Hf5C4N in Immm, dilute Al solute / r²SCAN (remark: it replaces Hf) / dissolution energy at saturation: 2.23 eV / solute misfit volume: -3.5 Å³ per solute atom
TaC in Fm-3m, Mg migration by the vacancy mechanism, rock-salt, on Ta's site, paired with a vacancy of Ta / r²SCAN (remark: The lowest form has the vacancy as far from the guest as the definition allows, so they may repel, and be kept together only by the definition) / migration barrier for 3D diffusion: 5.29 eV / highest solute-jump saddle-point energy E_sp: 2.94 eV
(1 1 -1) KSi2P3 surface in C2/c, #15, top layer 2 P, then Si and 2 P, from the bulk band edges / r²SCAN / valence band maximum below the vacuum level: 4.68 eV
(1 1 -1) Cu2SiTe3 surface in Cc, #9, top layer 2 Te, then CuSi, from the bulk band edges / r2SCAN+rVV10 / CBM depth below vacuum: 4.21 eV
La2MnAgAs2O2 in P-4m2, #115, V_As[0] center, As-rich conditions / r²SCAN / formation energy before relaxation: 1.95 eV / change in total magnetic moment: 1 μ_B
(0 1 -1) C45H27EuO6 surface in P1, #1, top layer H, then H (out of H2C), 2 C (out of 3 C), H, 2 C, H2C (out of H3C) and 2 C and, on the other side, top layer H (out of H3C), then H, C, C (out of 3 C), H, HC (out of H2C) and HC / r2SCAN+rVV10 / mean surface energy γ: 0.080 J/m² / directionally averaged mean tensile surface stress f: 0.0 N/m
half-Heusler VRuSb, Te_Sb center, optimal growth conditions for forming the defect / r2SCAN with HSE06 band edges / defect formation energy E^f for a mid-gap Fermi level: 0.59 eV
In0.489Al0.511Sb in F-43m, #216, chemically disordered alloy / r2SCAN+rVV10 / formation energy from the elements: -0.21 eV per atom
BiScS3 in P2_1/m, #11, Sn_Bi center / r2SCAN+rVV10 with HSE06 band edges / no. of unpaired electrons for defect charge +1: 0.00 / no. of unpaired electrons for defect charge 0: 1 / no. of unpaired electrons for defect charge -1: 0.00
TlPt2Se3 in P-3m1, #164, Br_Se center, optimal growth conditions for forming the defect / r2SCAN with HSE06 band edges (remark: further charges may be stable) / formation energy at the VBM for charge state +1: 0.80 eV / formation energy at the VBM for charge state 0: 1.39 eV
ordered Cd0.75Zn0.25Te in P-43m, #215, Te_i center / HSE / PL band width W(300 K) for electron capture by the +1 state: 0.23 eV
CaMo0.25Se0.75O4 in I4_1/a, #88, chemically disordered alloy / r²SCAN / volume: 12.5 Å³ per atom
(01-18) ordered Cd0.5Zn0.5Te surface in R3m, #160, top layer CdZnTe, then Te, from the bulk band edges / r2SCAN+rVV10 / CBM depth below vacuum: 4.02 eV
(1 0 0) MgHg2Te3 surface in Cmc2_1, #36, top layer HgTe, then MgTe, from the bulk band edges / HSE / valence band maximum below the vacuum level: 5.65 eV
stibioclaudetite (SbAsO3), Se_As center / r2SCAN+rVV10 with HSE06 band edges / charge-state transition level (−/+) referenced to the VBM: 2.59 eV / charge-state transition level (−/+) under the CBM: 1.91 eV / charge-state transition level (3−/−) referenced to the VBM: 3.38 eV / charge-state transition level (3−/−) under the CBM: 1.12 eV
baddeleyite (ZrO2), Ta_Zr-V_Zr associate / HSE (remark: the host may rearrange around Ta_Zr–v_Zr(+1)) / net magnetic moment of the defect with charge +1: 0 μ_B
Zn0.933Mg0.067O in P63mc, random alloy / HSE / theoretical fundamental gap including spin–orbit effects: 2.66 eV / theoretical band gap bowing parameter: 0.42 eV
La4P2Te in R-3m, #166 / r2SCAN+rVV10 / energy of exfoliation: 78.1 meV Å⁻² / energy cost per atom of exfoliating a layer: 177 meV atom⁻¹ / N(E_F) of the monolayer: 0.81 per eV per atom / Φ_monolayer: 3.21 eV / monolayer total magnetic moment: 2.16 μB per formula unit
AgAuF4 in I4/mcm, #140, S_F center, optimal growth conditions for forming the defect / r2SCAN with HSE06 band edges / formation energy at the VBM for charge state +1: 2.42 eV / formation energy at the VBM for charge state 0: 3.33 eV / formation energy at the VBM for charge state -1: 5.20 eV
T2-MgAl2C2, V_Mg center, optimal growth conditions for forming the defect / r2SCAN with HSE06 band edges (remark: further charges may be stable) / defect formation energy E^f for a mid-gap Fermi level: 1.85 eV
zinc-blende BN, vacancy-mediated Fe diffusion on the B sublattice, charge state -3, unpaired electrons: 1 / r²SCAN / migration barrier for 3D diffusion: 4.57 eV / highest solute-jump saddle-point energy E_sp: 1.81 eV
(1 0 0) Sc2SbSe surface in Pnma, #62, top layer SbSe, then Sc / r²SCAN / E_surf: 1.24 J/m²
(0 1 0) ScInS3 surface in Cmc2_1, #36, top layer S, then InS, from the bulk band edges / HSE / CBM depth below vacuum: 4.19 eV
(1 0 0) Y4GeO8 surface in Pnma, #62, top layer 2 O, then Y and Ge / r²SCAN / outward relaxation of surface O atoms relative to the slab center: 0.08 Å